Relaxed structures from a DFT study of these cases:
- C on Ga's site with added H near the interface of Al2O3 on GaN(0001)
- C on Ga's site near the interface of Al2O3 on GaN(0001)

They can include metastable forms and reference structures, such as a clean host or a free molecule. Learned potentials proposed many of the starting structures, and made any amorphous part.

A periodic cell (Al52CGa74H4N75O79, charge +2, net moment 1 μB), relaxed in r2SCAN:
285
Lattice="11.4785 0 0 -0.4415 11.47 0 -0.3313 -0.3754 23.6772" pbc="T T T"
N 7.857 5.499 0.044
N 8.737 2.463 0.11
N 2.527 4.009 0.072
N 10.95 4.792 0.114
N 0.794 10.091 0.065
N 6.536 0.176 0.226
N 0.335 1.703 0.181
N 4.749 6.265 0.169
N 1.689 7.056 0.248
N 6.963 8.553 0.152
N 3.912 9.364 0.181
N 10.037 7.83 0.295
N 9.143 10.894 0.281
Ga 5.166 1.494 0.661
Ga 2.162 2.206 0.682
Ga 7.351 3.742 0.668
Ga 4.312 4.47 0.744
Ga 2.575 10.639 0.687
Ga 10.941 11.365 0.739
Ga 8.29 0.744 0.839
Ga 10.466 3.023 0.755
Ga 1.22 5.234 0.786
Ga 9.569 5.996 0.793
Ga 6.555 6.749 0.767
Ga 3.489 7.571 0.804
Ga 0.334 8.326 0.784
Ga 5.677 9.832 0.812
Ga 8.677 9.084 0.874
N 5.189 1.447 2.661
N 2.112 2.209 2.664
N 10.499 2.979 2.714
N 7.396 3.732 2.678
N 4.306 4.492 2.715
N 1.223 5.266 2.737
N 6.531 6.79 2.734
N 3.438 7.565 2.749
N 2.567 10.635 2.712
N 10.941 11.393 2.74
N 8.284 0.698 2.772
N 9.612 6.016 2.752
N 0.351 8.322 2.777
N 8.72 9.093 2.804
N 5.652 9.861 2.756
Ga 0.801 10.119 3.032
Ga 3.442 0.97 3.328
Ga 0.358 1.731 3.341
Ga 5.643 3.222 3.33
Ga 6.506 0.191 3.364
Ga 8.724 2.491 3.366
Ga 2.55 3.986 3.354
Ga 10.939 4.753 3.384
Ga 7.838 5.498 3.358
Ga 4.767 6.27 3.352
Ga 1.691 7.028 3.382
Ga 10.033 7.796 3.378
Ga 6.95 8.567 3.399
Ga 3.892 9.342 3.357
Ga 9.151 10.883 3.38
N 6.513 0.181 5.32
N 3.423 0.949 5.29
N 0.35 1.707 5.3
N 8.743 2.467 5.326
N 5.642 3.224 5.298
N 2.537 3.986 5.319
N 10.943 4.751 5.345
N 7.848 5.516 5.316
N 4.754 6.294 5.309
N 1.667 7.037 5.331
N 10.05 7.802 5.33
N 6.963 8.589 5.347
N 3.869 9.351 5.309
N 9.17 10.878 5.328
Ga 4.315 4.502 5.926
Ga 2.638 10.66 5.948
Ga 11.31 -0.007 5.961
Ga 8.278 0.686 5.963
Ga 5.192 1.455 5.954
Ga 2.105 2.213 5.974
Ga 10.503 2.972 5.984
Ga 7.407 3.736 5.955
Ga 1.225 5.255 5.997
Ga 9.602 6.014 5.973
Ga 6.527 6.792 5.951
Ga 3.434 7.562 5.954
Ga 0.316 8.222 5.976
Ga 8.735 9.087 5.97
Ga 5.638 9.868 5.964
N 0.776 10.105 6.034
C 0.786 10.123 7.6
N 8.348 0.63 7.915
N 5.129 1.4 7.901
N 2.097 2.221 7.929
N 10.556 2.894 7.945
N 7.425 3.728 7.903
N 4.311 4.511 7.867
N 9.655 6.066 7.923
N 6.542 6.812 7.892
N 3.419 7.577 7.896
N 0.418 8.627 7.941
N 8.747 9.084 7.913
N 5.552 9.883 7.91
N 2.245 10.555 7.912
N -0.307 11.182 7.924
N 1.207 5.342 7.966
Ga 8.752 2.432 8.546
Ga 5.623 3.217 8.502
Ga 4.77 6.298 8.495
Ga 6.944 8.617 8.519
Ga 6.518 0.186 8.558
Ga 3.341 0.904 8.607
Ga 0.409 1.6 8.648
Ga 2.566 4.016 8.551
Ga 10.918 4.741 8.588
Ga 7.861 5.538 8.56
Ga 1.675 7.166 8.607
Ga 10.095 7.87 8.61
Ga 3.759 9.357 8.56
Ga 9.267 10.818 8.584
N 5.631 3.251 10.417
N 4.779 6.325 10.411
N 6.993 8.666 10.441
N 6.491 0.246 10.495
N 3.389 0.911 10.544
N 8.743 2.444 10.475
N 2.599 3.975 10.504
N 7.818 5.529 10.513
N 10.082 7.752 10.543
N 3.837 9.383 10.483
N 9.23 10.881 10.511
N 0.351 1.627 10.622
N 10.879 4.737 10.55
N 1.69 7.04 10.568
Ga 7.392 3.713 11.045
Ga 1.225 5.215 11.012
N 0.801 9.993 10.96
Ga 10.473 2.928 11.143
Ga 4.382 4.556 11.071
Ga 6.515 6.864 11.074
Ga 3.49 7.587 11.106
Ga 8.777 9.106 11.108
Ga 5.637 9.918 11.053
Ga 8.279 0.666 11.172
Ga 5.151 1.521 11.162
Ga 2.13 2.216 11.227
Ga -0.106 -0.159 11.32
Ga 9.533 6.009 11.278
Ga 0.323 8.178 11.344
Ga 2.576 10.62 11.284
H 8.343 0.573 12.702
O 1.098 5.033 12.838
O 6.609 7.383 12.83
O 4.801 1.94 12.925
O 7.32 3.361 12.863
O 4.786 4.777 12.903
O 3.897 7.503 12.895
O 9.101 8.964 12.925
O 5.36 9.98 12.866
O 1.832 2.457 13.052
O 10.39 2.998 13.07
O 9.051 6.13 13.132
O -0.219 10.721 13.108
O 2.604 10.862 13.15
O 0.223 7.829 13.221
Al 5.605 3.306 13.74
Al 8.163 7.673 13.673
Al 0.494 3.595 13.799
Al 5.323 8.365 13.813
Al 8.722 2.902 13.887
Al 4.045 6.054 13.923
Al 4.222 10.872 13.944
Al 0.85 6.358 13.978
Al 10.584 9.192 14.115
Al 1.164 11.164 14.359
Al 2.826 2.421 14.55
O 8.644 1.327 14.744
O -0.289 5.212 14.832
O 2.451 6.181 14.764
Al 9.346 5.729 14.92
O 6.982 8.617 14.852
O 5.519 0.488 15.014
O 4.116 3.612 14.989
O 4.294 9.412 14.979
O 5.104 6.848 15.059
O 9.651 7.625 15.107
O 0.403 0.795 15.177
O 6.649 2.983 15.22
O 8.975 4.013 15.185
O 0.717 9.635 15.246
O 9.447 10.252 15.223
O 3.009 0.779 15.268
Al 10.133 0.513 15.384
O 1.346 3.161 15.364
Al 7.017 1.182 15.594
O 7.546 5.947 15.656
Al 7.961 9.645 15.948
Al 6.512 7.318 16.135
Al 7.459 4.225 16.287
Al 4.486 0.855 16.507
Al 2.44 6.506 16.507
Al 0.621 1.991 16.646
Al -0.14 5.08 16.639
O 7.248 11.099 16.558
Al 4.34 3.976 16.723
Al 4.088 9.168 16.667
O 10.318 1.472 16.845
O 0.748 6.544 16.843
O 2.608 8.226 16.848
Al 0.981 9.076 16.896
O 9.744 5.826 16.973
Al 9.619 7.61 17.029
O 7.972 8.278 17.091
O 6.141 1.451 17.208
O 3.81 2.387 17.285
O 5.917 4.539 17.36
O 3.217 5.219 17.423
O 5.334 8.055 17.355
O 10.766 8.903 17.438
O 0.02 3.582 17.527
O 3.975 10.762 17.464
O 8.494 3.827 17.778
Al 9.531 2.458 18.042
Al 7.132 0.371 18.08
O 1.507 1.407 18.129
O 1.554 9.851 18.48
Al 9.057 5.362 18.704
O 8.481 1.181 18.769
Al 3.29 2.327 18.969
O 9.694 7.225 19.014
Al 5.07 7.677 19.067
Al 10.268 9.312 19.113
Al 1.527 -0.019 19.202
Al 5.887 4.64 19.186
O 5.9 10.793 19.253
O -0.634 11.028 19.307
Al 0.305 3.468 19.391
O 2.133 3.682 19.378
Al 2.918 5.329 19.375
O 4.642 6.012 19.43
O 1.655 6.649 19.448
O 3.744 8.812 19.445
O 8.683 10.122 19.384
Al 4.087 10.656 19.359
O 10.549 2.203 19.506
O 10.692 4.958 19.488
O 3.388 0.607 19.609
Al 9.858 0.504 19.685
O 4.809 3.273 19.671
O 7.525 5.211 19.709
Al 1.937 8.449 19.655
Al -0.205 6.673 19.83
O 6.496 8.092 19.943
Al 7.105 9.687 19.866
O 0.104 8.515 20.094
O 1.573 -0.28 21.148
O 0.527 3.608 21.322
O 3.029 5.154 21.309
O 3.976 10.627 21.33
O 9.324 0.634 21.422
O 6.722 2.073 21.353
Al 5.236 2.941 21.539
O 5.8 4.768 21.544
O 2.03 8.646 21.484
O 3.407 2.291 21.557
O 8.95 3.858 21.584
Al 7.593 5.13 21.639
O 10.79 6.33 21.576
O 7.226 9.759 21.642
Al 3.165 0.465 21.654
O 8.017 6.918 21.733
Al 2.231 3.647 21.847
O 4.83 7.64 21.752
O 10.026 9.267 21.77
Al 0.466 9.59 21.751
Al 8.341 2.134 21.892
Al 10.599 4.522 21.893
Al 6.627 8.066 21.881
Al 4.475 5.895 21.977
Al 3.667 9.001 21.989
Al 9.62 7.527 22.138
Al 8.75 10.479 22.13
H -0.018 1.321 22.835
H 6.24 -0.226 22.881
H 1.36 6.702 22.903
N 3.095 0.524 23.647
N 5.26 2.87 23.656

A periodic cell (Al52CGa74H4N75O79, charge +3), relaxed in r2SCAN:
285
Lattice="11.4785 0 0 -0.4415 11.47 0 -0.3313 -0.3754 23.6772" pbc="T T T"
N 0.798 10.096 0.049
N 8.744 2.468 0.13
N 2.524 4.015 0.085
N 10.954 4.794 0.142
N 7.867 5.506 0.061
N 6.546 0.183 0.241
N 0.335 1.696 0.203
N 4.75 6.271 0.179
N 6.972 8.559 0.166
N 3.909 9.369 0.186
N 1.683 7.07 0.259
N 10.045 7.84 0.308
N 9.157 10.898 0.296
Ga 5.16 1.496 0.665
Ga 2.156 2.206 0.699
Ga 7.353 3.75 0.678
Ga 4.306 4.478 0.75
Ga 2.55 10.638 0.729
Ga 10.479 3.018 0.782
Ga 1.225 5.256 0.809
Ga 9.578 6.017 0.816
Ga 6.554 6.759 0.775
Ga 3.478 7.582 0.814
Ga 0.343 8.367 0.832
Ga 5.67 9.838 0.814
Ga 10.969 11.345 0.797
Ga 8.306 0.741 0.859
Ga 8.689 9.095 0.895
N 5.203 1.455 2.667
N 2.109 2.215 2.685
N 10.517 2.975 2.748
N 7.41 3.74 2.691
N 4.308 4.498 2.721
N 6.535 6.794 2.743
N 2.558 10.636 2.703
N 8.307 0.697 2.799
N 1.232 5.284 2.766
N 9.626 6.03 2.781
N 3.433 7.568 2.764
N 0.36 8.345 2.78
N 8.738 9.1 2.834
N 5.663 9.864 2.76
N 10.965 11.381 2.754
Ga 3.445 0.956 3.324
Ga 5.653 3.229 3.331
Ga 6.522 0.193 3.366
Ga 0.363 1.691 3.384
Ga 8.74 2.494 3.383
Ga 2.55 3.987 3.368
Ga 10.952 4.753 3.406
Ga 7.852 5.509 3.37
Ga 4.766 6.28 3.359
Ga 1.67 7.063 3.417
Ga 10.078 7.814 3.414
Ga 6.965 8.573 3.405
Ga 3.884 9.363 3.354
Ga 0.82 10.122 3.381
Ga 9.201 10.89 3.42
N 6.541 0.188 5.32
N 3.448 0.975 5.277
N 8.756 2.474 5.344
N 5.658 3.247 5.294
N 2.529 4.008 5.334
N 7.862 5.532 5.327
N 4.753 6.303 5.315
N 3.892 9.357 5.303
N 0.838 10.127 5.333
N 0.355 1.651 5.378
N 10.949 4.741 5.369
N 1.637 7.09 5.398
N 10.094 7.829 5.392
N 6.973 8.589 5.351
N 9.227 10.876 5.396
Ga 5.207 1.47 5.935
Ga 4.313 4.512 5.928
Ga 2.598 10.667 5.943
Ga 8.308 0.688 5.966
Ga 2.117 2.218 5.973
Ga 10.522 2.95 6.006
Ga 7.418 3.75 5.96
Ga 1.218 5.291 6.012
Ga 9.624 6.03 5.979
Ga 6.524 6.799 5.957
Ga 3.431 7.585 5.954
Ga 0.353 8.413 6.027
Ga 8.735 9.088 5.987
Ga 5.644 9.881 5.955
Ga -0.474 11.326 6.031
N 2.737 10.717 7.824
N 8.332 0.658 7.92
N 5.22 1.486 7.877
N 2.09 2.214 7.934
N 7.439 3.743 7.91
N 4.302 4.521 7.869
N 9.629 6.028 7.932
N 6.523 6.807 7.9
N 3.4 7.596 7.9
N 8.729 9.07 7.936
N 5.642 9.888 7.899
N 10.56 2.882 7.97
N 1.192 5.35 7.985
N 0.324 8.673 8.114
N -0.331 11.049 8.128
Ga 5.642 3.263 8.511
Ga 2.556 4.017 8.548
Ga 4.744 6.305 8.499
Ga 6.938 8.596 8.539
Ga 3.853 9.372 8.524
Ga 6.513 0.209 8.555
Ga 3.45 0.968 8.552
Ga 8.751 2.445 8.567
Ga 10.912 4.728 8.607
Ga 7.837 5.532 8.576
Ga 1.673 7.151 8.638
Ga 9.982 7.784 8.642
Ga 9.128 10.823 8.625
Ga 0.408 1.6 8.687
C 0.29 9.932 8.785
N 0.589 10 10.144
N 5.609 3.262 10.431
N 4.745 6.33 10.414
N 6.455 0.256 10.493
N 3.371 0.947 10.496
N 8.725 2.444 10.494
N 2.579 3.989 10.495
N 7.787 5.537 10.527
N 6.938 8.669 10.458
N 3.804 9.373 10.451
N 9.156 10.875 10.537
N 0.329 1.624 10.636
N 10.855 4.741 10.567
N 1.666 7.053 10.581
N 10.008 7.746 10.558
Ga 1.203 5.219 11.022
Ga 7.37 3.72 11.059
Ga 4.357 4.565 11.084
Ga 6.473 6.864 11.096
Ga 3.467 7.597 11.115
Ga 8.705 9.104 11.141
Ga 5.592 9.937 11.083
Ga 2.551 10.647 11.105
Ga 8.229 0.68 11.204
Ga 5.125 1.533 11.171
Ga 2.111 2.23 11.202
Ga 10.455 2.929 11.171
Ga 0.269 8.199 11.248
Ga -0.571 11.284 11.237
Ga 9.5 5.998 11.315
H 8.27 0.554 12.73
O 1.105 5.017 12.838
O 6.544 7.398 12.843
O 4.733 1.939 12.94
O 7.3 3.341 12.864
O 4.778 4.79 12.911
O 3.858 7.527 12.896
O 9.036 8.927 12.935
O 5.265 10.039 12.875
O -0.204 10.578 12.928
O 1.827 2.445 13.014
O 2.49 10.798 12.966
O 10.389 3.002 13.084
O 9.008 6.113 13.145
O 0.199 7.811 13.127
Al 8.094 7.644 13.696
Al 5.595 3.303 13.753
Al 0.516 3.577 13.805
Al 5.257 8.435 13.827
Al 8.712 2.913 13.899
Al 4.036 6.082 13.919
Al 0.846 6.363 13.949
Al 4.075 10.97 13.958
Al 10.54 9.136 14.077
Al 1.105 11.077 14.232
Al 2.88 2.352 14.462
O 8.665 1.328 14.728
O -0.272 5.209 14.834
O 2.436 6.185 14.754
Al 9.35 5.736 14.932
O 6.94 8.644 14.854
O 5.566 0.484 15
O 4.127 3.571 14.971
O 4.199 9.467 14.966
O 3.107 0.646 15.078
O 0.417 0.741 15.095
O 5.062 6.891 15.072
O 9.653 7.624 15.093
O 6.67 2.98 15.212
O 8.974 4.025 15.186
O 0.68 9.574 15.177
O 9.438 10.246 15.171
O 1.403 3.085 15.332
Al 10.148 0.498 15.356
Al 7.049 1.177 15.59
O 7.523 5.965 15.629
Al 7.961 9.652 15.93
Al 6.49 7.337 16.135
Al 7.457 4.234 16.28
Al 4.555 0.836 16.501
Al 2.436 6.507 16.499
Al 0.647 1.978 16.612
Al -0.144 5.102 16.648
O 7.289 11.114 16.561
Al 4.328 3.958 16.7
Al 4.067 9.181 16.66
O 10.357 1.468 16.806
O 0.74 6.571 16.846
O 2.6 8.226 16.835
O 9.73 5.833 16.946
Al 0.96 9.053 16.858
Al 9.608 7.618 17.037
O 7.963 8.283 17.071
O 6.173 1.452 17.208
O 3.814 2.347 17.236
O 5.908 4.533 17.337
O 3.208 5.202 17.402
O 5.325 8.081 17.355
O 10.745 8.926 17.418
O 0.039 3.581 17.494
O 3.988 10.77 17.47
O 8.505 3.827 17.764
Al 9.567 2.463 18.01
Al 7.164 0.375 18.084
O 1.542 1.384 18.082
O 1.541 9.841 18.45
Al 9.054 5.362 18.692
O 8.513 1.197 18.756
Al 3.27 2.305 18.919
O 9.687 7.22 18.991
Al 5.067 7.69 19.066
Al 10.278 9.337 19.101
Al 1.54 -0.029 19.184
Al 5.881 4.642 19.16
O 5.917 10.81 19.26
O -0.625 11.045 19.298
Al 0.311 3.491 19.381
O 2.136 3.67 19.361
O 10.703 4.97 19.444
Al 2.921 5.324 19.369
O 4.642 6.017 19.41
O 1.659 6.646 19.443
O 3.743 8.826 19.446
O 8.69 10.135 19.386
Al 4.103 10.666 19.369
O 10.578 2.212 19.484
O 3.39 0.61 19.607
O 4.803 3.272 19.645
Al 1.934 8.452 19.642
Al 9.874 0.523 19.691
O 7.52 5.206 19.697
Al -0.209 6.679 19.82
O 6.494 8.104 19.946
Al 7.115 9.696 19.875
O 0.098 8.515 20.079
O 1.58 -0.28 21.138
O 0.53 3.634 21.32
O 3.039 5.148 21.305
O 3.982 10.635 21.338
O 9.33 0.648 21.428
O 6.721 2.085 21.372
Al 5.226 2.95 21.511
O 5.799 4.77 21.549
O 2.029 8.645 21.474
O 3.415 2.297 21.574
O 8.956 3.865 21.593
Al 7.594 5.135 21.623
O 10.777 6.324 21.567
Al 3.164 0.468 21.66
O 8.017 6.919 21.738
O 7.239 9.764 21.652
O 4.832 7.644 21.759
O 10.03 9.269 21.772
Al 0.471 9.595 21.757
Al 8.346 2.142 21.903
Al 2.233 3.65 21.853
Al 10.604 4.527 21.92
Al 6.63 8.073 21.882
Al 4.475 5.9 21.979
Al 3.66 9.007 21.99
Al 9.624 7.533 22.147
Al 8.765 10.486 22.141
H 6.252 -0.212 22.895
H -0.022 1.303 22.858
H 1.347 6.719 22.915
N 3.093 0.523 23.659
N 5.266 2.875 23.671

A periodic cell (Al52CGa74H4N75O79, charge +3), relaxed in r2SCAN:
285
Lattice="11.4785 0 0 -0.4415 11.47 0 -0.3313 -0.3754 23.6772" pbc="T T T"
N 7.861 5.501 0.047
N 8.74 2.465 0.116
N 2.531 4.011 0.072
N 10.954 4.793 0.122
N 0.797 10.095 0.067
N 6.535 0.179 0.227
N 0.336 1.707 0.183
N 4.75 6.269 0.17
N 1.69 7.06 0.247
N 6.963 8.556 0.155
N 3.913 9.366 0.183
N 10.039 7.833 0.297
N 9.144 10.897 0.282
Ga 5.166 1.497 0.661
Ga 2.162 2.209 0.682
Ga 7.354 3.746 0.67
Ga 4.313 4.475 0.745
Ga 2.577 10.644 0.686
Ga 10.941 11.369 0.738
Ga 8.289 0.745 0.839
Ga 10.467 3.026 0.761
Ga 1.225 5.238 0.787
Ga 9.571 6 0.795
Ga 6.555 6.752 0.768
Ga 3.489 7.575 0.804
Ga 0.335 8.329 0.783
Ga 5.677 9.835 0.813
Ga 8.677 9.088 0.874
N 5.182 1.455 2.662
N 2.106 2.219 2.666
N 10.493 2.988 2.72
N 7.388 3.741 2.679
N 4.3 4.502 2.717
N 1.218 5.277 2.739
N 6.523 6.798 2.737
N 2.563 10.644 2.711
N 10.934 11.401 2.744
N 8.276 0.705 2.775
N 9.605 6.025 2.754
N 3.43 7.574 2.752
N 0.344 8.33 2.779
N 8.712 9.101 2.806
N 5.643 9.869 2.759
Ga 0.796 10.127 3.02
Ga 3.435 0.978 3.324
Ga 0.351 1.74 3.339
Ga 5.635 3.23 3.328
Ga 6.496 0.198 3.362
Ga 8.714 2.5 3.36
Ga 2.543 3.998 3.35
Ga 10.933 4.765 3.38
Ga 7.83 5.508 3.357
Ga 4.759 6.281 3.352
Ga 1.684 7.039 3.382
Ga 10.026 7.805 3.374
Ga 6.94 8.576 3.398
Ga 3.883 9.351 3.357
Ga 9.142 10.891 3.377
N 6.492 0.191 5.323
N 3.406 0.96 5.29
N 0.335 1.723 5.304
N 8.723 2.481 5.323
N 5.625 3.236 5.3
N 2.522 4.005 5.319
N 10.93 4.771 5.344
N 7.832 5.53 5.319
N 4.737 6.311 5.314
N 1.651 7.056 5.336
N 10.037 7.817 5.331
N 3.849 9.365 5.315
N 9.152 10.891 5.332
N 6.942 8.603 5.35
Ga 7.388 3.75 5.949
Ga 4.302 4.518 5.922
Ga 6.51 6.805 5.95
Ga 2.617 10.674 5.948
Ga 11.292 0.008 5.952
Ga 8.254 0.702 5.951
Ga 5.172 1.467 5.952
Ga 2.096 2.231 5.96
Ga 10.482 2.993 5.964
Ga 1.21 5.274 5.993
Ga 9.586 6.03 5.968
Ga 3.417 7.578 5.959
Ga 0.298 8.239 5.977
Ga 8.715 9.095 5.959
Ga 5.617 9.881 5.968
N 0.754 10.123 6.052
C 0.763 10.141 7.604
N 8.312 0.649 7.908
N 5.099 1.414 7.905
N 2.09 2.247 7.919
N 10.524 2.927 7.927
N 7.399 3.743 7.902
N 4.295 4.532 7.866
N 9.633 6.088 7.923
N 6.519 6.826 7.895
N 3.394 7.599 7.909
N 8.721 9.089 7.906
N 5.522 9.897 7.925
N 2.218 10.573 7.924
N -0.334 11.203 7.943
N 1.188 5.369 7.97
N 0.394 8.65 7.956
Ga 8.726 2.451 8.532
Ga 5.598 3.231 8.498
Ga 2.55 4.044 8.54
Ga 4.747 6.317 8.493
Ga 6.92 8.629 8.516
Ga 9.216 10.829 8.537
Ga 6.484 0.204 8.559
Ga 3.315 0.914 8.608
Ga 0.388 1.655 8.58
Ga 10.898 4.767 8.577
Ga 7.84 5.551 8.552
Ga 1.649 7.191 8.616
Ga 10.074 7.886 8.608
Ga 3.726 9.377 8.574
N 5.601 3.258 10.418
N 4.752 6.348 10.412
N 6.974 8.681 10.444
N 6.447 0.262 10.505
N 8.717 2.454 10.464
N 2.581 4.008 10.493
N 10.86 4.764 10.544
N 7.799 5.537 10.51
N 3.771 9.41 10.513
N 9.175 10.882 10.477
N 3.341 0.908 10.557
N 0.334 1.696 10.559
N 1.654 7.089 10.593
N 10.066 7.77 10.551
Ga 7.364 3.723 11.039
Ga 1.204 5.239 11.015
Ga 5.61 9.926 11.049
Ga 11.306 -0.051 11.084
Ga 10.436 2.968 11.129
Ga 4.365 4.575 11.07
Ga 6.496 6.871 11.06
Ga 3.47 7.6 11.131
Ga 8.758 9.11 11.126
Ga 8.232 0.689 11.166
Ga 5.107 1.541 11.177
Ga 2.115 2.253 11.202
Ga 9.51 6.013 11.279
Ga 0.272 8.156 11.425
Ga 2.563 10.649 11.379
N 0.678 10.069 11.509
H 8.349 0.55 12.689
O 1.09 5.006 12.837
O 6.627 7.36 12.819
O 0.069 10.607 12.844
O 4.735 1.982 12.94
O 7.305 3.343 12.854
O 4.794 4.783 12.896
O 3.908 7.502 12.912
O 9.154 8.936 12.938
O 5.418 9.946 12.872
O 1.832 2.442 13.02
O 10.377 2.983 13.05
O 9.068 6.115 13.145
O 2.698 10.858 13.229
O 0.221 7.771 13.288
Al 5.605 3.318 13.748
Al 8.171 7.645 13.665
Al 0.492 3.55 13.787
Al 5.361 8.325 13.821
Al 8.71 2.888 13.88
Al 4.06 6.04 13.93
Al 0.867 6.295 14.016
Al 4.318 10.816 13.97
Al 10.589 9.024 14.232
Al 1.276 11.149 14.413
Al 2.874 2.408 14.493
O 8.636 1.303 14.72
O -0.28 5.161 14.849
O 2.475 6.145 14.77
O 7.02 8.582 14.846
Al 9.358 5.697 14.943
O 5.509 0.507 15.014
O 0.376 0.74 14.984
O 4.128 3.619 14.995
O 4.372 9.383 15.007
O 5.135 6.821 15.058
O 9.683 7.599 15.138
O 6.656 2.973 15.217
O 8.976 3.985 15.182
O 0.713 9.615 15.239
O 9.472 10.225 15.185
Al 10.135 0.495 15.335
O 2.982 0.799 15.322
O 1.371 3.113 15.327
Al 7.021 1.174 15.594
O 7.569 5.929 15.665
Al 7.986 9.623 15.941
Al 6.533 7.295 16.149
Al 7.469 4.204 16.297
Al 4.488 0.859 16.532
Al 2.463 6.501 16.506
O 7.262 11.079 16.531
Al 0.669 1.97 16.6
Al 4.348 3.974 16.731
Al -0.117 5.076 16.655
Al 4.118 9.155 16.694
O 10.377 1.465 16.771
O 0.757 6.568 16.796
O 2.631 8.222 16.822
Al 0.988 9.03 16.902
O 9.76 5.799 16.973
Al 9.621 7.58 17.085
O 7.983 8.265 17.093
O 6.163 1.432 17.209
O 3.84 2.39 17.316
O 5.932 4.532 17.366
O 3.22 5.213 17.428
O 5.352 8.027 17.366
O 10.765 8.894 17.435
O 0.061 3.565 17.511
O 3.991 10.755 17.468
O 8.52 3.794 17.773
Al 9.589 2.434 17.997
Al 7.162 0.348 18.067
O 1.513 1.339 18.052
O 1.558 9.821 18.471
O 8.535 1.153 18.713
Al 9.074 5.32 18.709
Al 3.369 2.336 19.016
O 9.703 7.198 19.005
Al 5.082 7.663 19.081
Al 10.289 9.319 19.116
Al 1.546 -0.031 19.173
Al 5.908 4.637 19.195
O 5.922 10.784 19.247
O -0.616 11.021 19.309
Al 0.33 3.457 19.386
O 2.159 3.655 19.378
Al 2.926 5.32 19.38
O 4.652 5.998 19.433
O 1.661 6.639 19.433
O 3.754 8.805 19.435
O 8.698 10.11 19.384
Al 4.107 10.65 19.368
O 10.582 2.188 19.479
O 10.722 4.946 19.466
O 3.4 0.601 19.6
Al 9.88 0.501 19.685
O 4.851 3.265 19.689
O 7.546 5.196 19.71
Al 1.946 8.439 19.661
Al -0.198 6.661 19.834
O 6.51 8.082 19.948
Al 7.122 9.676 19.87
O 0.109 8.5 20.093
O 1.588 -0.289 21.137
O 0.536 3.605 21.318
O 3.037 5.149 21.306
O 3.986 10.622 21.326
O 9.334 0.636 21.415
O 6.736 2.064 21.362
O 3.419 2.288 21.544
O 5.813 4.77 21.55
O 2.038 8.639 21.484
Al 5.258 2.94 21.563
O 8.963 3.854 21.586
Al 7.606 5.129 21.648
O 10.789 6.318 21.572
O 7.236 9.756 21.643
Al 3.171 0.46 21.653
O 8.024 6.917 21.735
O 4.834 7.639 21.748
Al 2.24 3.642 21.849
O 10.036 9.267 21.771
Al 0.474 9.592 21.752
Al 8.352 2.132 21.899
Al 10.611 4.513 21.906
Al 6.634 8.064 21.886
Al 4.481 5.893 21.978
Al 3.673 8.998 21.994
Al 9.627 7.526 22.139
Al 8.758 10.48 22.13
H -0.018 1.327 22.838
H 6.24 -0.223 22.882
H 1.363 6.706 22.903
N 3.097 0.528 23.644
N 5.262 2.873 23.657
